DFT results

At the HSE06 level, a (100)-oriented surface of Cu₂HfPd₅ (I4/mmm, tetragonal) (8.0 Å film) shows a work function of 4.41 eV. According to optPBE-vdW, AgCuS₆ (P1̄, triclinic) has a near-Fermi-level density of states (DOS, window half-width ≈ 0.4 eV) of 0.299 states/eV per atom. According to MS0, Pt5Au (P4/mmm) has a near-Fermi-level density of states (DOS, window half-width ≈ 0.4 eV) of 1.320 states/eV per atom. At the r²SCAN level, a (112̄0)-oriented surface of AuBaInZn (R3m, rhombohedral) (4.5 Å film) shows an E_vac − E_CBM of 3.31 eV. At the HSE12s level, Hf3Pd2Al3 (P-62m) shows a cell volume per atom of 18.4 Å³ per atom. According to BLYP, Bi₄Li₄SSe₃ (Cm, monoclinic) (remark: doubtful: it includes the strain energy of another functional's geometry) has a formation energy of -0.74 eV atom⁻¹. According to r²SCAN, a (110)-oriented surface of HfMoNiTi (F4̄3m, cubic) (6.6 Å film) has a nearest-neighbor distance averaged over all atoms of 2.641 angstrom, a vertical distance between the film's topmost and bottommost nuclei of 4.493 angstrom and a shortest nearest-neighbor distance of 2.580 angstrom. At the PET-OMat-S (machine-learned potential) level, Mo₄Ta₃ (R3̄m, rhombohedral) (remark: without LO-TO splitting) shows an ω_max(Γ) of 233 cm⁻¹. At the PBEsol level, the neutral F interstitial (Fᵢ) in BaO₄U (Pbcm, orthorhombic) (24-atom cell) shows a net magnetic moment of the simulation cell (spin only) of 1 μ_B and a highest spin magnetic moment among all atomic sites of 0.539 μ_B. According to PET-MAD-S 1.6 (machine-learned potential), a (112̄0)-oriented surface of PdSe (R3m, rhombohedral) (10.6 Å film) has a surface energy per unit area of 0.36 J m⁻². At the PBEsol level, a (110)-oriented surface of BaBiCdPSr (Cmc2₁, orthorhombic) (13.3 Å film) shows a calculated bandgap of 0.47 eV. At the MACE-MPA-0 (machine-learned potential) level, a (100)-oriented surface of CuNb₂O₆ (P1̄, triclinic) (10.9 Å film) (remark: not the ground state) shows a surface energy per unit area of 0.62 J m⁻². According to r²SCAN, a (001)-oriented surface of FInO₃Se (P1̄, triclinic) (13.0 Å film) has an E_vac − E_CBM of 3.66 eV. At the r2SCAN-L level, a (0001)-oriented surface of BiGa₃ (P6₃/mmc, hexagonal) (4.6 Å film) (remark: doubtful) shows a work function of 4.28 eV. At the r²SCAN level, neutral antisite Al on the In sublattice (Al_In) in Al₃InN₄ (Amm2, orthorhombic) (32-atom cell) shows an average outward displacement of the defect's nearest neighbors of -0.194 angstrom and a largest displacement of a host atom of 0.199 angstrom. According to r²SCAN, a Re atom occupying a Ta lattice site (Re_Ta) in Ba₂LaO₆Ta (R3̄, rhombohedral) (1 in 4) (remark: doubtful) has a highest spin magnetic moment among all atomic sites of 1.079 μ_B. At the r²SCAN level, a (112̄0)-oriented surface of AlSbTeZn (R3m, rhombohedral) (8.7 Å film) shows an E_vac − E_CBM of 3.72 eV. According to MS-PBEl, Si₂Te₃ (P3̄1m, trigonal) has a calculated bandgap of 0.00 eV. Experimentally, Si2Te3 (hexagonal, P-31c) has a band gap of 1.89 eV. At the PBEsol level, a (101)-oriented surface of FSe₂SrY (P4/nmm, tetragonal) (7.8 Å film) shows an E_vac − E_CBM of 2.80 eV. At the HSE06 level, Ni₄Zn (I4/m, tetragonal) (remark: doubtful: it includes the strain energy of another functional's geometry) shows a formation energy of -0.10 eV atom⁻¹. At the PBEsol+DMFT level, a (111)-oriented surface of L12 Co₃V (6.0 Å film) shows a maximum PM-phase persistent d-shell moment of 0.444 μ_B, a largest unscreened (instantaneous) d-shell local moment of 1.960 μ_B and a quasiparticle mass enhancement 1/Z of 1.680. At the LDA level, a (101̄1)-oriented surface of Ga₂LaSi₂ (P3̄m1, trigonal) (13.0 Å film) shows a work function of 3.95 eV. At the PET-MAD-S 1.6+D3(BJ) (machine-learned potential) level, LuInI6 (C2) shows a B0 of 12 GPa. According to r²SCAN, a (100)-oriented surface of CoCuLuP₂ (I4̄m2, tetragonal) (5.6 Å film) has a surface energy per unit area of 1.60 J m⁻². At the PBEsol level, neutral antisite In on the Ag sublattice (In_Ag) (site 3 of 10) in Ag₁₀In₃Sb₂Sn (Pm, monoclinic) (32-atom cell) shows a near-Fermi-level density of states (DOS, window half-width ≈ 0.4 eV) of 0.324 states/eV per atom. According to r²SCAN, neutral antisite Al on the Ge sublattice (Al_Ge) in AlGe₂Pd₇ (I4/mmm, tetragonal) (30-atom cell) has a near-Fermi-level density of states (DOS, window half-width ≈ 0.4 eV) of 0.273 states/eV per atom. At the GW (G0W0 from PBEsol) level, a (010)-oriented surface of GaO₂Tl (Ima2, orthorhombic) (4.0 Å film) shows a calculated lowest direct bandgap of 4.569 eV. According to PBEsol, BaS₅SnSr₃ (Cm, monoclinic) (remark: doubtful) has a CBM effective mass of 0.44 mₑ. At the SCAN+rVV10 level, a (100)-oriented surface of OSb₂Sr₄ (I4mm, tetragonal) (12.3 Å film) (remark: doubtful) shows a work function of 3.05 eV. At the r²SCAN level, neutral antisite In on the Ga sublattice (In_Ga) (site 1 of 2) in Ga₃InSb₄ (Pmm2, orthorhombic) (32-atom cell) shows an average outward displacement of the defect's nearest neighbors of 0.129 angstrom and a largest displacement of a host atom of 0.132 angstrom. At the r2SCAN+SOC level, a (100)-oriented surface of HfSi₂Ta₂Zr (I4mm, tetragonal) (3.8 Å film) shows a calculated bandgap of 0.00 eV. At the vdW-DF-cx level, a (010)-oriented surface of Al₅Ti (C2/m, monoclinic) (12.8 Å film) shows a work function of 4.06 eV.